{"compound": "gamma-InSe", "system": "(0001) surface", "method": "r2SCAN+rVV10", "γ_surf [J/m2]": 0.13}
{"compound": "LaTiTaO6", "space_group": "P312", "system": "(11-22) surface", "method": "r²SCAN", "γ_surf [J/m2]": 0.96}
{"compound": "tetragonal AcNi2As2", "space_group": "I4/mmm", "system": "(118) surface, spin polarization neglected", "method": "r²SCAN", "γ_surf [J/m2]": 0.90}
{"compound": "rhombohedral Hf2RhPdSnAs", "space_group": "R3m", "system": "(01-12) surface", "method": "r²SCAN", "remark": "may be polar", "γ_surf [J/m2]": 1.82}
{"compound": "orthorhombic TaPt2", "space_group": "Pnma", "system": "(210) surface", "method": "r²SCAN", "γ_surf [J/m2]": 2.26}
{"compound": "monoclinic Sr2Ni2GeP", "space_group": "P2_1", "system": "(001) surface, spin polarization neglected", "method": "r²SCAN", "γ_surf [J/m2]": 1.05}
{"compound": "hexagonal MgSc2Ga2O7", "space_group": "P6_3mc", "system": "(10-10) surface", "method": "r²SCAN", "γ_surf [J/m2]": 1.29}
{"compound": "tetragonal CsSrCaLaMg8Al8N16", "space_group": "I-4", "system": "(110) surface", "method": "r²SCAN", "remark": "may be polar", "γ_surf [J/m2]": 1.55}